Within SevenNet-0 (machine-learned potential), Ga5N4P (space group I-4m2, tetragonal) (under biaxial strain of +0.5% in the (001) plane) is found to have an atomic volume of 13.5 Å³ per atom.
Within r2SCAN+D3(BJ), NbMo3Se6Te2 (space group P3m1, trigonal) (under biaxial strain of -0.8% in the (0001) plane) is found to have an atomic volume of 21.7 Å³ per atom.
Within HSE06 hybrid DFT, Co2Pd2Cu3 (space group Imm2) (+2% uniaxial strain along [100]) is found to have a net magnetic moment μ of 0.71 μB per atom.
Ta3NbRu4 (space group I4/mmm) (-1.6% uniaxial strain along [110]) was studied in r2SCAN meta-GGA, where its DOS within ~0.2 eV of EF equals 0.754 states/eV per atom, its energy relative to the unstrained structure equals 4.784 meV atom⁻¹ and its longitudinal stress in uniaxial tension (+) or compression (−) equals -5.949 GPa.
CaLaSe2 (space group P4/mmm, tetragonal) (under biaxial strain of -1.5% in the (001) plane) was studied in DFT (PBEsol), where its atomic volume equals 25.8 Å³ per atom.
Within DFT (PBEsol), MnNi5Al4 (space group P4/mmm, tetragonal) is found to have a DOS within ~0.2 eV of EF of 0.501 states/eV per atom, an electron spin polarization in an energy window around EF of -13.31 % and a maximum site-projected spin moment of 3.408 Bohr magnetons.
Within MACE-MPA-0 (machine-learned potential), YPd (space group Cmcm, orthorhombic) (with the lattice vectors of YCu) is found to have a bulk elastic modulus of 94 GPa.
Within DFT (PBEsol), SnGe14Si (space group R3m) is found to have an atomic volume of 23.3 Å³ per atom.